First-principles data

[r2SCAN+rVV10] AsSe in Pmma: R at λ = 450 nm = 34 %, R at λ = 550 nm = 36 %, R at λ = 633 nm = 40 %, R at λ = 650 nm = 40 %
[r2SCAN] Sc-Ag-Zn compound ScAg7Zn5 in Imm2: free-carrier plasma energy without interband screening = 5.12 eV, smallest eigenvalue of the unscreened plasma frequency tensor = 4.85 eV, lowest plasmon energy = 7.80 eV, LSPR quality factor −ε′/ε″ (λ = 633 nm) = 1.2, total solar absorptance of an opaque surface = 26 %, T_lum (film thickness 10 nm) = 31 %